First-principles data

[r2SCAN ΔSCF on r2SCAN+rVV10 geometries] Si0.5Ge0.5(100)-2×1 with 1 ML of Cl (one on every dimer atom), surface Si atom (bonded to Si and 2 Ge, and to In of the adsorbate; 1.9 Å below the adsorbate-free surface's top heavy atom) beside reacted InMe3 (split into CH3ClIn (with Cl from the slab, on Si) and C2H6 (with no bond to the surface)), coverage = 0.82/nm2 (remark: its lab check passed, but had no case like this; one random arrangement of the alloy; other products may be lower): binding energy E_b of the silicon 2p3/2 level with respect to the vacuum level of the surface without adsorbates (calibrated to one measured line) = 105.10 eV, silicon 2p3/2 core-electron binding energy shift (ΔCEBE) from the same level in the substrate = -0.21 eV, Si 2p3/2 core-level shift excluding final-state screening, relative to the same line of the substrate = -0.17 eV, final-state (screening) contribution to the Si 2p3/2 binding energy shift from the substrate line = -0.04 eV
[HSE06 ΔSCF on r2SCAN+rVV10 geometries] hydroxylated monoclinic ZrO2 (-111) facet with 4.5 μ-OH groups per nm², Si atom (bonded to 4 F, and to 2 O of the surface) of intact adsorbed SiF4, coverage = 0.75/nm2 (remark: its lab check passed, but had no case like this; a bond of the surface opens): binding energy E_b of the silicon 2p3/2 level with respect to the vacuum level of the surface without adsorbates (calibrated to one measured line) = 108.01 eV
[r2SCAN ΔSCF on r2SCAN+rVV10 geometries] clean (111) surface of iridium, Si atom (bonded to 2 H and 2 N) of intact adsorbed SiH2(NEt2)2, coverage = 0.63/nm2 (remark: its lab check passed, but had no case like this; at best metastable, as a reacted form is lower; a charge-transfer final state, so the main line may lie higher): Si 2p3/2 core-level binding energy relative to E_F (calibrated against one experimental peak) = 100.78 eV
[PBEsol ΔSCF on r2SCAN+rVV10 geometries] (101)-oriented α-cristobalite SiO2 with a single-silanol surface concentration of 4.9 × 10¹⁴ cm⁻², Si atom (in C4H12NOSi; bonded to H, O and N, and to O of the surface) of the adsorbed product of the step O-SiH2(NHtBu)* + OH → O-SiH(NHtBu)(OH)* + H (earlier: SiH2(NHtBu)2 binds at O-H and loses NHtBu as tBuNH2), coverage = 0.61/nm2 (remark: its lab check passed, but had no case like this; the product may have lower forms): binding energy E_b of the silicon 2p3/2 level with respect to the vacuum level of the surface without adsorbates (calibrated to one measured line) = 107.54 eV, silicon 2p3/2 core-electron binding energy shift (ΔCEBE) from the same level in the substrate = -0.86 eV
[PBEsol ΔSCF on r2SCAN+rVV10 geometries] p(2×2) asymmetric-dimer reconstruction of clean Si(100), surface Si atom (bonded to 3 Si, and to Ta of the adsorbate; 0.2 Å below the adsorbate-free surface's top heavy atom) beside reacted Ta(NtBu)(NEt2)3 (split into C12H29N3Ta (on Si) and C4H10N (on Si)), coverage = 0.42/nm2 (remark: its lab check passed, but had no case like this; other products may be lower): binding energy E_b of the silicon 2p3/2 level with respect to the vacuum level of the surface without adsorbates (calibrated to one measured line) = 104.50 eV, silicon 2p3/2 core-electron binding energy shift (ΔCEBE) from the same level in the substrate = 0.16 eV
[PBEsol ΔSCF on r2SCAN+rVV10 geometries] bare C54-TiSi2(001), surface Si atom (bonded to 3 Si and 4 Ti, and to Si of the adsorbate; 0.1 Å above the adsorbate-free surface's top heavy atom) beside reacted SiMeCl3 (split into CH3Cl2Si (on Si and Ti) and Cl (on Ti)), coverage 0.64 per nm² (remark: its lab check passed, but had no case like this; the thin slab distorts; the surface is metastable, as it has a lower form; other products may be lower): Si 2p3/2 core-level binding energy relative to E_F (calibrated against one experimental peak) = 99.57 eV, silicon 2p3/2 core-electron binding energy shift (ΔCEBE) from the same level in the substrate = 0.42 eV
[PBEsol ΔSCF on r2SCAN+rVV10 geometries] pristine (0001) facet of β-phase Si3N4, surface Si atom (bonded to 3 N, and to N of the adsorbate; 0.2 Å below the adsorbate-free surface's top heavy atom; Si-N 1.63 to 1.79 Å, Si-adsorbate N 1.86 Å) beside intact adsorbed SiH2(NEt2)2, coverage = 0.67/nm2 (remark: its lab check passed, but had no case like this; the surface is metastable, as it has a lower form; partly dissociated, with a bond stretched by over 18%; at best metastable, as a reacted form is lower): binding energy E_b of the silicon 2p3/2 level with respect to the vacuum level of the surface without adsorbates (calibrated to one measured line) = 106.68 eV, silicon 2p3/2 core-electron binding energy shift (ΔCEBE) from the same level in the substrate = -0.04 eV
[r2SCAN ΔSCF on r2SCAN+rVV10 geometries] clean (0001) surface of cobalt, Si atom (bonded to 3 H and N, and to 2 Co of the surface) of intact adsorbed trisilylamine, coverage = 1.19/nm2 (remark: its lab check passed, but had no case like this; at best metastable, as a reacted form is lower): Si 2p3/2 core-level binding energy relative to E_F (calibrated against one experimental peak) = 100.48 eV